{"formula": "antipolar Pbca Hf0.5Zr0.5O2 (100) slab in vacuum (6 cation layers)", "case": "indices for lattice parameters 10.0, 5.2 and 5.1 Å, cation planes alternately Hf and Zr, ε_biaxial = -3%, pristine surfaces", "xc": "r2SCAN+rVV10", "remark": "not checked against measurements", "in-plane stress along the cell's 4.91 Å edge (of the equally strained bulk crystal, positive if tensile) [GPa]": -12.45, "in-plane stress perpendicular to the cell's 4.91 Å edge (of the equally strained bulk crystal, positive if tensile) [GPa]": -14.12, "in-plane shear stress magnitude along the cell's 4.91 Å edge (of the equally strained bulk crystal) [GPa]": 0.02}